Computed values

Calculations on Co$_2$RuNb (P4/mmm) with LDA (VWN) yield a density of states N(E) averaged over approximately E$_F$ ± 0.2 eV of 1.095 states/eV per atom and a mean magnitude of the group velocity on the Fermi surface of 3.194 10⁵ m/s.

Calculations on NbTaAl$_2$O$_8$ (Cm) ((010) biaxial strain, ε = +1%) with PBE (remark: doubtful) yield an average electron effective mass of 1.63 mₑ.

With HSE06@PBE, we obtain for Al$_2$YLuO$_6$ (I$\bar{4}$2m) a calculated direct gap E$_g$,dir of 5.671 eV.

Calculations on Ni$_3$CoSi$_8$ (C2/m) with LDA yield a density of states N(E) averaged over approximately E$_F$ ± 0.4 eV of 0.202 states/eV per atom.